Calculated properties

We ran r2SCAN meta-GGA on Co diffusion by exchange with a vacancy in vanadium(III) nitride [P6̄m2] (substituting for N, as a complex with a vacant N site) (remark: this method missed its lab check; an upper bound; a lower path may be missing) and found that its Q at fixed vacancy concentration is 2.41 eV.